Calculated properties

GePt₇ (space group Fm3̄m, cubic), neutral missing Pt atom (v_Pt) (next to 2 Ge and 10 Pt), calculated in a cell of 32 atoms / vdW-DF-cx / density of states within about 0.4 eV of the Fermi energy 0.938 states/eV per atom
In₅P₃Sb₂ (space group C2, monoclinic) / r2SCAN+D3(BJ) / calculated smallest valence-to-conduction band gap at the same k-point 0.488 eV
Ge₇Se₈Sn (space group Pm, monoclinic) / r2SCANh / calculated largest eigenvalue gap in the neighborhood of the Fermi level 1.387 eV / calculated ε(lowest unoccupied) − ε(highest occupied) 1.387 eV
B₄VW (space group Pmmm, orthorhombic) / DFT-PBEsol / density of states within about 0.4 eV of the Fermi energy 0.468 states/eV per atom / mixing enthalpy with respect to P6/mmm VB₂ and P6/mmm WB₂ -7.961 meV per atom
C₂N₂Ti₃V(010) slab (space group Cm, monoclinic), 4.5 Å thick / DFT-PBEsol / work function φ 3.86 eV
InPS₂Se₂(100) slab (space group C2, monoclinic), 8.8 Å thick / DFT-HSE06 / EA 4.02 eV
InGa2AlAs4 (space group Pmm2), Fe substituting for Ga (site 1 of 2), 1 in 8 / DFT-PBEsol (remark: doubtful: the moment doesn't fit the electron count, so bands are partly filled on this k-mesh) / total spin magnetic moment of the cell 4.185 μB / largest single-site spin moment (m_max) 3.018 μB
C₄MoTi₃(112̄0) slab (space group R3̄m, rhombohedral), 4.6 Å thick / rev-vdW-DF2 (remark: doubtful: it includes the strain energy of another functional's geometry) / surface energy γ 3.78 J/m²
Hf₃S₆Te₄Zr₂ (space group P1, triclinic), neutral missing Te atom (v_Te) (site 3 of 4), calculated in a cell of 30 atoms / r2SCAN+D3(BJ) / density of states within about 0.4 eV of the Fermi energy 0.384 states/eV per atom
AuGeLa₂ (space group P4/mmm, tetragonal) / DFT-r2SCAN / density of states within about 0.4 eV of the Fermi energy 0.765 states/eV per atom
Ba2IrCuO6 (space group I4/m) / DFT-r2SCAN (remark: not the ground state; doubtful: two programs disagree under PBEsol) / density of states within about 0.4 eV of the Fermi energy 0.313 states/eV per atom / spin polarization near the Fermi level 50.96 %
Br₂Cl₃Cs₂HfI (space group Fmm2, orthorhombic) / TPSS (remark: doubtful) / CBM effective mass 1.58 m_0
Cu4TiSiSe2Te4 (space group Cm) / MACE-MPA-0 (machine-learned potential) / volume per atom 24.6 Å³/atom
Ba2ScSnO6 (space group Fm-3m), neutral Ba vacancy, 30-atom cell, from the pure elements / PET-MAD-S 1.6 (machine-learned potential) / formation energy 10.52 eV
Ga₂HfZr₂(100) slab (space group P4/mbm, tetragonal), 3.6 Å thick / DFT-HSE06 / work function φ 3.76 eV
Ta2Re5 (space group C2/m) / AM05 / calculated E_g 0.00 eV
Ag₂In₃(100) slab (space group C2/m, monoclinic), 13.5 Å thick / HISS / calculated E_g 0.00 eV
MnNaO₄Rb₂ (space group P2₁/m, monoclinic), Re atom occupying a Mn lattice site (Re_Mn), 1 in every 4 substituted / DFT-r2SCAN / total spin magnetic moment of the cell 6 μB / largest single-site spin moment (m_max) 1.552 μB
C₂HfMoN₂TaZr (space group C2/m, monoclinic) / PET-MAD-S 1.6 (machine-learned potential) / θ_D^el 517.5 K
Ag₆Pt₂Ta (space group Immm, orthorhombic) / EAM (force field) / shear modulus (VRH average) 32.21 GPa / aggregate Young's modulus Y (VRH) 89.36 GPa / maximum zone-centre phonon frequency ω_max of the modelled cell 186.4 cm⁻¹ / VRH Poisson's ratio 0.387 / longitudinal wave speed c_L in a polycrystal 3.558 km/s / shear sound speed (polycrystalline) 1.526 km/s
La4Au6CuAgAl8 (space group I-42m) / HSEsol / density of states within about 0.4 eV of the Fermi energy 0.419 states/eV per atom
Ag₄Zn₃ (space group I4/mmm, tetragonal), neutral missing Zn atom (v_Zn) (next to 8 Ag and 4 Zn), calculated in a cell of 35 atoms / DFT-r2SCAN / density of states within about 0.4 eV of the Fermi energy 0.262 states/eV per atom
WMoS2SeTe (space group P3m1), neutral Te vacancy (site 2 of 2), 36-atom cell / vdW-DF2 / calculated ε(lowest unoccupied) − ε(highest occupied) 0.000 eV
AsIn₃N₂ (space group Cm, monoclinic), neutral missing N atom (v_N) (site 4 of 4), calculated in a cell of 36 atoms / HSE12 / density of states within about 0.4 eV of the Fermi energy 0.088 states/eV per atom
AlCo₃Mo₂Ti₆ (space group Cmmm, orthorhombic) / optPBE-vdW (remark: doubtful: it includes the strain energy of another functional's geometry) / mixing enthalpy with respect to Cmmm Ti₃MoAl₂ and Cmmm Ti₃MoCo₂ 42.77 meV per atom
TiZn₃, slab cut parallel to the (0001) plane, ca. 8 Å thick, outermost zinc exchanged for silver / HISS / work function φ 4.70 eV
InGaBSb3 (space group Imm2), (100) surface, 8.3 Å film / DFT-r2SCAN / work function φ 4.33 eV
CrLiSe₂(101̄0) slab (space group P3̄m1, trigonal), 9.5 Å thick / HISS / IP 6.36 eV
Ge₂La₃Pt₄ (space group C2/m, monoclinic) / DFT-PBEsol / volume per atom 22.1 Å³/atom
Nb₅Se₄ (space group I4/m, tetragonal) / DFT-r2SCAN / volume per atom 19.0 Å³/atom
Ca2PtGe3 (space group P6/mmm), Al substituting for Ge, 1 in 12 / DFT-PBEsol / ΔE_sub 0.41 eV
AuLa₂Rh₂ (space group P4/mbm, tetragonal), neutral La self-interstitial (Laᵢ), calculated in a cell of 30 atoms / HSE12s / density of states within about 0.4 eV of the Fermi energy 0.500 states/eV per atom